Calculated properties

initially bare Si(100), with buckled dimers (p(2×2)), then modified (added HBr: 3.4 per nm²), recoil ejection of H from the surface, kick along the outward normal to the H atom, which has 1 H-Si bond to the surface and lies 0.62 Å below the highest atom, 1.18 nm² cell at 0 K; r²SCAN+rVV10 on r²SCAN geometries (remark: the same calculation in r2SCAN missed its lab check on differences between elements' cohesive energies); frozen-atom removal energy (to take neutral H far away with every atom frozen): 3.53 eV